Q: What does HSE06 on r2SCAN geometries give for a Ga atom (bonded to 4 O at 1.80 to 1.90 Å) (the lower in coupling of 2 such) in amorphous InGaZnO4 of low density (5.53 g/cm³) (defect-free, quenched sample 1) (remark: such values missed their lab check; a learned potential made the glass)?
A: The gallium-71 quadrupolar coupling C_Q is -23.8 MHz.

Task: estimate the DFT (r2SCAN) result for a Ga atom (bonded to 4 O; 3.27 Å from the defect) at interstitial H (charge -1; as H on metal; nearest metals Zn at 1.6 Å, Zn at 1.8 Å, Ga at 2.8 Å, Ga at 2.9 Å and Ga at 3.1 Å) in amorphous Ga-Zn-O with Ga:Zn = 1:2 (remark: such values missed their lab check; a learned potential made the glass; usually not the lowest form at this charge).
Answer: gallium-71 quadrupolar coupling C_Q 6.7 MHz and η (EFG) 0.81

Q: What does r2SCAN with semicore states give for a Ga atom (bonded to 4 O at 1.82 to 1.87 Å) (the higher in coupling of 2 such) in amorphous In-Ga-O with In:Ga = 1:2 (defect-free, quenched sample 2) (remark: such values missed their lab check; a learned potential made the glass)?
A: The gallium-71 quadrupolar coupling C_Q is 14.1 MHz.

Task: estimate the r2SCAN with semicore states result for a Ga atom (bonded to 4 O at 1.82 to 1.89 Å) (the higher in coupling of 2 such) in non-crystalline Ga2O3 (defect-free, quenched sample 3) (remark: such values missed their lab check; a learned potential made the glass).
Answer: gallium-71 quadrupolar coupling C_Q 26.0 MHz

Q: What does HSE06 on r2SCAN geometries give for a Ga atom (bonded to 4 O; 3.71 Å from the defect) (the higher in coupling of 2 such) at interstitial H (charge -1; as H on metal; nearest metals In at 1.9 Å, In at 1.9 Å, Zn at 3.0 Å, Ga at 3.3 Å and In at 3.4 Å) in In-Ga-Zn oxide (amorphous, 2:2:1 metal atomic ratio) (remark: such values missed their lab check; a learned potential made the glass; usually not the lowest form at this charge)?
A: The gallium-71 quadrupolar coupling C_Q is -10.9 MHz.

Q: What does HSE06 on r2SCAN geometries give for a Ga atom (bonded to 4 O at 1.78 to 1.94 Å) in In-Ga-Zn oxide (amorphous, 1:3:2 metal atomic ratio) (defect-free, quenched sample 2) (remark: such values missed their lab check; a learned potential made the glass)?
A: The gallium-71 quadrupolar coupling C_Q is -24.7 MHz.

Task: estimate the DFT (r2SCAN) result for a Ga atom (neighbours O at 1.86, 1.87, 1.89, 2.07 and 2.21 Å; nearest metal Ga at 2.72 Å; 3.47 Å from the defect) at interstitial H (charge +1; as a hydroxyl; nearest metals Ga at 2.3 Å, Ga at 2.6 Å, Ga at 2.6 Å, Ga at 2.7 Å and Ga at 2.9 Å) in amorphous In-Ga-O with In:Ga = 1:5 (remark: such values missed their lab check; a learned potential made the glass).
Answer: gallium-71 quadrupolar coupling C_Q 24.7 MHz and η (EFG) 0.75

Q: What does DFT (r2SCAN) give for a Ga atom (bonded to 4 O; 2.95 Å from the defect) at an O vacancy holding one H (charge +1; as H on metal; the missing O was bonded to 2 In and 1 Ga; nearest metals Ga at 1.8 Å, In at 2.6 Å, In at 2.6 Å, Ga at 2.9 Å and In at 3.6 Å) in amorphous In-Ga-O with In:Ga = 3:1 (remark: such values missed their lab check; a learned potential made the glass; the sign means little, as η is near 1)?
A: The gallium-71 quadrupolar coupling C_Q is -9.4 MHz and the η (EFG) is 0.98.

Q: What does LAK on r2SCAN geometries give for a Ga atom (bonded to 4 O; 3.68 Å from the defect) at interstitial H (charge -1; as a hydroxyl; nearest metals Zn at 2.6 Å, Zn at 2.6 Å, Zn at 2.6 Å, Zn at 2.7 Å and Zn at 2.7 Å) in amorphous Ga-Zn-O with Ga:Zn = 2:1 (remark: such values missed their lab check; a learned potential made the glass; metals trap two of the electrons, and in HSE06 such forms are almost never as stable as charge +1; includes a lasting rearrangement of the glass)?
A: The gallium-71 quadrupolar coupling C_Q is 12.3 MHz.

Task: estimate the r2SCAN with semicore states result for a Ga atom (bonded to 5 O at 1.89 to 2.01 Å) in In-Ga-Zn oxide (amorphous, 4:2:3 metal atomic ratio) (defect-free, quenched sample 4) (remark: such values missed their lab check; a learned potential made the glass).
Answer: gallium-71 quadrupolar coupling C_Q 14.6 MHz

Task: estimate the HSE06 on r2SCAN geometries result for a Ga atom (bonded to 4 O at 1.83 to 1.92 Å) (the lower in coupling of 2 such) in In-Ga-Zn oxide (amorphous, 1:3:6 metal atomic ratio) (defect-free, quenched sample 1) (remark: such values missed their lab check; a learned potential made the glass).
Answer: gallium-71 quadrupolar coupling C_Q 13.5 MHz

Q: What does DFT (r2SCAN) give for a Ga atom (neighbours O at 1.83, 1.83 and 1.87 Å; H at 1.61 Å; nearest metal Zn at 2.89 Å; 1.61 Å from the defect) at interstitial H (charge -1; as H on metal; nearest metals Ga at 1.6 Å, Zn at 2.0 Å, Zn at 2.8 Å, Zn at 2.9 Å and Zn at 3.1 Å) in amorphous Ga-Zn oxide (Ga:Zn = 1:5) (remark: such values missed their lab check; a learned potential made the glass; usually not the lowest form at this charge; includes a lasting rearrangement of the glass)?
A: The gallium-71 quadrupolar coupling C_Q is 11.4 MHz and the η (EFG) is 0.55.